Rb2AgVSe4 [Fddd], W substituting for V, 1 in 4 by rMS-RPBEl → net spin moment of the cell 1 μB, largest spin moment on one atom 1.046 μB
ordered PbSe<sub>0.5</sub>Te<sub>0.5</sub> [#160], antimony substituting for selenium, substituted fraction x = 1/7 by SCAN (remark: doubtful) → net spin moment of the cell 0.454 μB, largest spin moment on one atom 0.063 μB
Al2TeSe [P3m1], Ge substituting for Al (site 2 of 4), 1 in 16 by mBJ (remark: doubtful: the moment doesn't fit the electron count, so bands are partly filled on this k-mesh) → net spin moment of the cell 0.556 μB, largest spin moment on one atom 0.130 μB
TeO<sub>3</sub> [#167], indium substituting for tellurium, substituted fraction x = 1/8 by MS-B86bl → net spin moment of the cell 3 μB, largest spin moment on one atom 0.302 μB
HgGa2S2Se2 [C2], neutral Ga vacancy (site 2 of 2), 35-atom cell by r2SCAN+D3(BJ) → net spin moment of the cell 1 μB, largest spin moment on one atom 0.325 μB
In<sub>8</sub>PAs<sub>3</sub>Sb<sub>4</sub> [#25], magnesium substituting for indium (site 8 of 8), substituted fraction x = 1/16 by DFT-PBEsol (remark: doubtful) → net spin moment of the cell 0.179 μB, largest spin moment on one atom 0.034 μB
Ca<sub>3</sub>Fe<sub>3</sub>Si<sub>2</sub>SbO<sub>14</sub> [#150], neutral silicon antisite on the iron site, periodic cell with 46 atoms by DFT-r2SCAN (remark: not the ground state) → net spin moment of the cell 24 μB, largest spin moment on one atom 3.839 μB
BaNiSe<sub>2</sub>O<sub>8</sub> [#148], bromine substituting for oxygen (3-fold site), substituted fraction x = 1/32 by GAM → net spin moment of the cell 8.999 μB, largest spin moment on one atom 1.592 μB